PbHgSeTe (P63mc), +2.4% biaxial strain in the (0001) plane by PBE+D3(BJ) -> cell volume per atom 36.1 Å3/atom
ScCd4 (I4/m), -3% uniaxial strain along [001], other dimensions held by DFT-PBE -> density of states at the Fermi level 0.534 states/eV per atom